Ba₂TiTaO₆ (Fm-3m), point defect Hf_Ta, 1 of 4 replaced
functional: r2SCAN meta-GGA
a-axis lattice constant: 8.119 Å
mean dopant-site bond length (CN = 6): 2.088 Å
volumetric strain based on volume per atom: 0.698 %

Zr₃S₂ (Fmmm)
functional: r2SCAN meta-GGA
a-axis lattice constant: 5.046 Å
lattice parameter b: 5.048 Å
unit-cell parameter c: 15.28 Å
ρ: 5.764 g/cc
mean nearest-neighbour (NN) spacing: 2.640 Å
mean S–neighbor distance (5 nearest neighbors): 2.641 Å

CaMgSb (I4/mmm)
functional: r2SCAN meta-GGA
a-axis lattice constant: 4.459 Å
unit-cell parameter c: 16.12 Å
ρ: 3.858 g/cc
mean nearest-neighbour (NN) spacing: 3.122 Å
shortest nearest-neighbor distance: 3.080 Å

LaBiAl₂O₆ (R32), point defect Pb_Bi, 1 of 4 replaced
functional: r2SCAN meta-GGA
a-axis lattice constant: 5.365 Å
unit-cell parameter c: 13.06 Å
mean dopant-site bond length (CN = 3): 2.384 Å
volumetric strain based on volume per atom: 0.220 %

Fe₃PdNi₄ (Pmma), point defect Co_Fe (site 3 of 3), 1 of 12 replaced
functional: r2SCAN meta-GGA
a-axis lattice constant: 8.267 Å
lattice parameter b: 5.114 Å
unit-cell parameter c: 4.395 Å
mean dopant-site bond length (CN = 12): 2.536 Å
volumetric strain based on volume per atom: -0.204 %

ScZrF₆ (Fm-3m)
functional: r2SCAN meta-GGA
a-axis lattice constant: 8.259 Å

Ca5Mg (P-6m2)
functional: r2SCAN meta-GGA
a-axis lattice constant: 3.876 Å
unit-cell parameter c: 18.47 Å

B2 CoGa (Pm-3m), Sn substituting for Ga, 1 in 16
functional: DFT (PBEsol)
a-axis lattice constant: 2.859 Å
mean dopant-site bond length (CN = 8): 2.525 Å
volumetric strain based on volume per atom: 1.997 %